Computed values

We ran r²SCAN+rVV10 on HCl-modified GaN(0001) (1.0 HCl adsorbed per nm², top Ga initially 75% NH₂-capped and 25% NH₃-capped) (surface unit cell of 1.05 nm²) (remark: a rebuilt layer, which a real surface needn't reach; from a provisional projection; the polar slab has an unscreened field) and found that its back-bond strength as mean ICOHP before modification, N–Ga bonds that stay intact at surface N bonding to 1 added H is -5.76 eV and its ⟨ICOHP⟩ of intact N–Ga backbonds, after modification, surface N with 1 added H is -5.61 eV.